Calculated properties

When CaCoO(AsO$_{4}$) (P2$_{1}$2$_{1}$2$_{1}$) is calculated with r²SCAN+U, the band gap pressure coefficient is -22.2 meV/GPa, the calculated ∂E$_{g}$/∂(ln V) is 1.75 eV, the calculated a$_{V}$ (lowest direct gap) is 1.75 eV, the d ln M/d ln V is 0.10 and the bulk modulus B is 79.0 GPa.
When CsBaTaS$_{4}$ (P2$_{1}$/m) is calculated with r²SCAN+rVV10, the band gap pressure coefficient is -23.5 meV/GPa, the calculated ∂E$_{g}$/∂(ln V) is 0.21 eV, the calculated a$_{V}$ (lowest direct gap) is -1.49 eV and the bulk modulus B is 9.0 GPa.
We ran r²SCAN+U on Ba3NiO4 (R-3) and found that its band gap pressure coefficient is -18.8 meV/GPa, its calculated ∂E$_{g}$/∂(ln V) is 1.43 eV, its calculated a$_{V}$ (lowest direct gap) is 1.42 eV, its d ln M/d ln V is 0.06 and its bulk modulus B is 75.9 GPa.
When TbVO$_{3}$ (P2$_{1}$/c) is calculated with r²SCAN+U (remark: 4f levels left out; 4f moments left out), the band gap pressure coefficient is -4.8 meV/GPa, the calculated ∂E$_{g}$/∂(ln V) is 0.96 eV, the calculated a$_{V}$ (lowest direct gap) is 0.78 eV, the d ln M/d ln V is 0.27 and the bulk modulus B is 201 GPa.
When CaMn2AsO4 (C2) is calculated with r²SCAN+U, the band gap pressure coefficient is -19.0 meV/GPa, the calculated ∂E$_{g}$/∂(ln V) is 1.57 eV, the calculated a$_{V}$ (lowest direct gap) is 0.72 eV and the d ln M/d ln V is 0.09.
We ran r2SCAN meta-GGA on PtAuSbO$_{6}$ (C2/c) and found that its band gap pressure coefficient is 9.7 meV/GPa, its calculated ∂E$_{g}$/∂(ln V) is -0.91 eV, its calculated a$_{V}$ (lowest direct gap) is -0.92 eV and its bulk modulus B is 94.6 GPa.
We ran r2SCAN meta-GGA on Ce2H4Se (R-3m) and found that its band gap pressure coefficient is -29.2 meV/GPa, its calculated ∂E$_{g}$/∂(ln V) is 2.09 eV, its calculated a$_{V}$ (lowest direct gap) is 2.75 eV, its d ln M/d ln V is 0.08 and its bulk modulus B is 71.8 GPa.